{"compound": "amorphous 3:1:2 indium-gallium-zinc oxide", "system": "O atom (bonded to 2 In and 1 Ga; 3.01 Å from the defect) at an O vacancy holding two H (charge 0; as two H on metals; the missing O was bonded to 1 In and 2 Zn; nearest metals Zn at 2.0 Å, In at 2.0 Å, Zn at 2.3 Å, In at 3.2 Å and Ga at 3.5 Å)", "method": "LAK on r2SCAN geometries", "remark": "such values missed their lab check; a learned potential made the glass", "C_Q(¹⁷O) [MHz]": 4.35}
{"compound": "reaction Ru(Me-amd)2(CO)2* → Ru(CH3NC(CH3)NCH2)(Me-amd)(CO)2* + H* on Ru(0001) precovered with 1.3 Me-amd per nm²", "system": "1.59 nm² cell, Me-amd: N,N'-dimethylacetamidinate", "method": "rev-vdW-DF2", "remark": "this method missed its lab check on clean surfaces' barriers; the search may have missed a lower arrangement of the layer; the clean surface was searched harder than the layer", "difference in gas-referenced transition-state energy between the covered and clean surfaces (covered − clean) [eV]": 0.48}
{"compound": "P-4m2 phase of InAlP₂ in which zinc substitutes for 12.5% of the indium atoms (1.4×10²¹ dopants per cm³)", "system": "ordered alloy, neutral dopants in a periodic supercell, undoped r2SCAN lattice parameters, without SOC", "method": "TASK on r2SCAN geometries", "remark": "the same calculation in HSE06 missed its lab check", "optical effective mass m*_opt of the dopant-free host with as many holes and a uniform neutralizing background [mₑ]": 0.684, "unscreened ħω_p (undoped host, same hole concentration in jellium) [eV]": 1.66}
{"compound": "OH-terminated α-cristobalite SiO₂(101) with 4.9 single Si-OH groups per nm²", "system": "band of the antisymmetric Mo-Cl stretch of Cl bonded to Mo (one mode per cell) at the reacting site before the step O-MoCl4* + N2H4 → O-MoCl3(NHNH2)* + HCl (earlier: MoCl5 binds at O-H and loses Cl as HCl), supercell cross-section 1.6 nm²", "method": "PBEsol", "remark": "not checked against measurements", "IR intensity per cell from the dynamic dipole normal to the surface [km/mol]": 0.3}
{"compound": "transition state of the gas-phase ligand exchange NiCp(NO) + AlH3 → NiH(NO) + AlH2Cp", "system": "singlet pathway, elementary step 1 of 2", "method": "ωB97X-D3(BJ)", "remark": "spin-contaminated", "r(Al–C) for the bond made in the reaction [Å]": 2.58, "Mayer bond order of the Al–C bond formed in the reaction": 0.27}
{"compound": "decomposition of adsorbed SiH₂I₂ to adsorbed SiH₂I and adsorbed I on silicon-terminated C54 TiSi₂(111) with 10.3 preadsorbed chlorine atoms per square nanometer", "system": "cell cross-section 1.36 nm^2", "method": "harmonic transition-state theory on optB88-vdW//rev-vdW-DF2", "remark": "the same calculation in rev-vdW-DF2 missed its lab check on clean surfaces' barriers; the surface itself rearranges; the layer rearranges into a lower form than its reference; the layer has a lower arrangement that the search missed; the barrier may be too high, as the path starts above the reactants' lowest state; counts from the reactant's rearranged layer; the top may be too high, as its layer is in a higher form than the reactant's; may include a further rebuilding of the surface; no saddle was found on the path", "log10(k_f/s⁻¹) at 200 °C": -11.2, "log10(k_f/s⁻¹) at 300 °C": -6.8, "log10(k_f/s⁻¹) at 400 °C": -3.7}
{"compound": "rutile SnO₂", "system": "N_O-Zn_Sn pair, charge +2, spin 1/2, about C1 symmetry, nucleus: Sn with 6 O at 1.99 to 2.26 Å, 3.17 Å from the atom with the most spin", "method": "DD-PBE0 on HSE06 geometries", "∫(ρ↑ − ρ↓) dV over the atom's Voronoi cell [electrons]": 0.011}
{"compound": "ordered Hf₀.₅Zr₀.₅O₂", "space_group": "Pc", "system": "V_O-V_O pair, on the O site with 2 Hf + 1 Zr neighbours at a mean 2.11 Å and the O site with 2 Hf + 2 Zr neighbours at a mean 2.19 Å, net spin 1 μB at charge +3 and 0 μB at charge +2, metastable configuration at charge +3", "method": "DD-r2SCAN", "remark": "one charge is never the lowest (negative U); the pair isn't bound at some charges; the host also self-traps holes; such values missed their lab check", "vertical PL energy, valence band hole captured by the defect at q = +2 [eV]": 2.96, "Franck-Condon photoionization energy for hole release from charge +3 [eV]": 4.97}